DFT results

HSE06 run on trigonal IrGe4 (P3_121, trigonal), Mo_Ir, on 1 of 6 sublattice sites finished: electronic DOS in a window of about ±0.4 eV centered on the Fermi energy = 0.253 states/eV per atom
r²SCAN run on triclinic Pt3Pd7 (P-1, triclinic), In_Pd (site 1 of 4), on 1 of 21 sublattice sites finished: electronic DOS in a window of about ±0.4 eV centered on the Fermi energy = 1.443 states/eV per atom